Simulation summary

A (101)-oriented film of Ru2PtAl3 (parent-cubic {310} orientation, with a thickness of about 11 Å) was studied in HSE06 hybrid DFT (remark: doubtful), where its WF equals 3.88 eV.

A neutral interstitial fluorine atom (F_i) in monoclinic KCrC4H4O10 (C2/m, monoclinic) (vs. pure elements, 40 atoms/cell) was studied in GGA-PBEsol, where its E_f equals -1.32 eV.